DFT results

## NaInTe2 [Ibam]
r²SCAN+rVV10 results
net magnetization: 0.00 μ_B/atom

## NaLi<sub>2</sub>Ba<sub>3</sub>F<sub>9</sub> [P6<sub>3</sub>/mmc]
DFT (r2SCAN) results
atomic volume: 13.3 Å3/atom

## Sr3AsCl3 [Pm-3m], temperature: 300, doping: 20
a constant relaxation time in r²SCAN with spin-orbit coupling results
Seebeck coefficient at 300 K and an electron concentration of 10²⁰ cm⁻³ in the constant relaxation time approximation: -145 uV/K
thermopower at 300 K for hole doping of 10²⁰ cm⁻³ within the constant scattering time approximation: 107 uV/K

## VCl<sub>2</sub>·2H<sub>2</sub>O [C2/m]
DFT (PBE) results
atomic volume: 13.5 Å3/atom